First-principles data

At the hybrid DFT (HSE06) level, Ba3Sr2CaF6 (C2/m, No. 12) shows an energy of mixing ΔE_mix (reference states: BaCaF2 and BaSrF2, both in space group R-3m) of 1.238 meV/atom.